Calculated properties

BLYP run on HfVRe in Imma finished: density of states N(E) averaged over approximately EF ± 0.4 eV = 0.660 states/eV per atom
revPBE run on WMoCo6 in P-6m2 finished: density of states N(E) averaged over approximately EF ± 0.4 eV = 0.889 states/eV per atom, spin polarization P close to the Fermi level = -3.58 %, largest atomic spin magnetic moment = 0.391 Bohr magnetons